{"compound": "amorphous InGaZnO4", "system": "In atom (bonded to 6 O; 3.75 Å from the defect) at an O vacancy (charge 0; the missing O was bonded to 3 In and 1 Ga; nearest metals Ga at 1.8 Å, In at 2.0 Å, In at 2.3 Å, In at 2.6 Å and Ga at 3.6 Å)", "method": "HSE06 on r2SCAN geometries", "remark": "such values missed their lab check, which had only other elements; a learned potential made the glass; it may ionize in a larger cell", "¹¹⁵In quadrupole coupling C_Q (eQV_zz/h) [MHz]": 160}